Within GGA-PBEsol, a single Ru adatom at a B step (with a triangular microfacet), with Zn in every third site of its edge, of Ru(0001) (remark: functionals disagree on its spin; the added element's arrangement is assumed) is found to have a d(Ru)_min at the bottom of the step of 2.47 Å, a Bader charge at the step's foot of -0.06 e and a magnitude of the Hirshfeld spin moment at the step's foot of 0.00 μ_B.
the elementary step MoCl5* + * → MoCl4* + Cl* on Mo5Si3(110) with Si termination was studied in harmonic transition-state theory on RPBE//rev-vdW-DF2 (remark: a bond is so stretched that an adsorbate may be little more than its pieces; it probably has a faster way to split), where its common logarithm of the rate constant of the back reaction in s⁻¹ per site, at 300 °C and unit coverages equals 1.3.
Within r2SCAN+rVV10, H2O2 adsorbed on TiN(111), with a full layer of NH in the places of the next N (coverage 1.08 per nm², intact) (remark: not checked against measurements; an idealized termination; at best metastable, as a reacted form is lower in r2SCAN+rVV10) is found to have an adsorption energy E_ads (negative = exothermic) of -0.49 eV.
Within RPBE//r2SCAN+rVV10, the reaction BH3(g) + H* → BH2* + H2(g) (exchange with a surface group; the two bonds swap partners) at a surface Si atom on hydrogen-terminated Si(001)-2×1 surface with one phosphorus atom just beneath the reaction site (2.36 nm² supercell) (remark: not checked against measurements) is found to have an adsorption energy before reaction (negative if bound) of -0.43 eV and an E(separated products) − E(separated reactants) of -0.26 eV.
Within one-shot HSE06 on r2SCAN+rVV10 orbitals and geometries, an unsupported (111) nanosheet comprising 5 cationic layers of orthorhombic Pca21-HfO2 (polar axis [001], coverage of 2 H2O per 45 Å² on each face, with 1 H⁺ per 45 Å² shifted from the positive face to the negative face) (remark: not checked against measurements; sensitive to the arrangement of H; the k-mesh can miss a band edge) is found to have an IP of the P+ surface of 6.99 eV, an IP (P⁻ surface) of 7.32 eV, an Eea (positively polarised face) of 0.91 eV, an electron affinity of the negative polar surface of 1.24 eV and a computed electronic band gap (counting any surface states) of 6.1 eV.
An O atom (bonded to 2 In and 2 Zn; to 1 In and 2 Zn without the defect; 1.82 Å from the defect) at an O vacancy holding two H (charge +2; as one H on metal and a hydroxyl; the missing O was bonded to 1 In, 1 Ga and 2 Zn; nearest metals Ga at 1.8 Å, Zn at 2.1 Å, In at 2.3 Å, Zn at 2.5 Å and Zn at 3.3 Å) in amorphous InGaZnO4 (cooled at 270 K/ps) was studied in r²SCAN (remark: not checked against measurements; a learned potential made the glass; without the cell's charged background, about 0.2 eV higher per unit of positive charge; with the core hole its sign may differ), where its initial-state ΔBE(O 1s) vs. the O mean in the defect-free film equals 0.38 eV and its O 1s binding energy shift in the initial-state approximation, relative to the same atom without the defect equals 0.83 eV.
monoclinic (P21/c) ZrO2 with Ba on 6.25% of the cation sites and compensating vacancies on 3.12% of the O sites (stress-free, one quasi-random Zr30Ba2O62 cell) was studied in r2SCAN+rVV10 (remark: not checked against measurements), where its total energy relative to the ferroelectric orthorhombic phase (Pca21) equals -11.0 meV per formula unit.
The reaction C4H9* + H2O → C4H10 + OH* at a full inhibitor layer of butanethiol (bound by BuSH → C4H9* + S* + ½ H2; 2.7 per nm²) on bare W(110) (1.48 nm² cell, gas at 10 Pa) was studied in transition-state theory on optB88-vdW//r2SCAN+rVV10 (remark: r2SCAN+rVV10 missed its lab check on layers' densities and losses; includes a rearrangement of the surface; the loss may only thin the layer), where its log10(r_net / s⁻¹) per site at 150 °C, competing reactions neglected equals -2.6, its log10(r_net / s⁻¹) per site at 250 °C, competing reactions neglected equals -1.8, its log10(r_net / s⁻¹) per site at 350 °C, competing reactions neglected equals -1.3 and its log10(r_net / s⁻¹) per site at 450 °C, competing reactions neglected equals -0.9.